Q: What does LAK on r²SCAN geometries give for a Ga atom (bonded to 4 O; 3.39 Å from the defect) at an O vacancy (charge 0; the missing O was bonded to 1 In, 1 Ga and 1 Zn; nearest metals Ga at 1.5 Å, In at 1.9 Å, Zn at 2.2 Å, Ga at 3.3 Å and Ga at 3.4 Å) in a-InGaZnO$_4$ at a low density of 4.75 g/cm³ (remark: such values missed their lab check; a learned potential made the glass)?
A: The ⁷¹Ga C_Q is 32.5 MHz.